DFT results

Nb$_2$CuZn (P4/mmm) by r2SCAN => reflectivity (450 nm) 56 %, reflectivity (550 nm) 49 %, reflectivity (633 nm) 50 %, reflectivity (650 nm) 50 %
Nb$_5$Cr$_4$Al (P4/mmm) by r2SCAN => G 53.0 GPa, Young modulus 145 GPa, Poisson's ratio (μ) 0.37, volumetric mass density 7.61 g/cm3, bulk modulus (K) 178 GPa, Ranganathan–Ostoja-Starzewski anisotropy index 0.61
Ba$_5$Sr$_6$ (Immm) by r2SCAN => Sr–Sr nearest-neighbor distance 4.03 angstrom, Ba–Sr nearest-neighbor distance 4.08 angstrom
YSc2Zn6 (P6/mmm) by r2SCAN => average volume per atom 18.1 A^3/atom
C$_{10}$H$_{10}$N$_8$Ni (P-1) by r²SCAN+rVV10 => compression modulus 13 GPa
Al$_2$VBr$_8$ (C2/c) by r²SCAN+U+rVV10 => ΔH$_f$ -1.24 eV/atom
NaLiTlCl$_3$ (P2$_1$/m) by r²SCAN+rVV10 shifted to the HSE06 gap => n$_∞$ 1.78, clamped-ion dielectric permittivity ε(∞) 3.15, n at 589 nm 1.81, birefringence Δn at long wavelengths 0.045, birefringence value (Δn) at λ = 589 nm 0.052, Abbe number 29
CuMg30AlO32 (P4/mmm) by r2SCAN => average QTAIM charge of Cu 0.63 e, average QTAIM charge of Mg 1.74 e, average QTAIM charge of Al 2.57 e, average QTAIM charge of O -1.73 e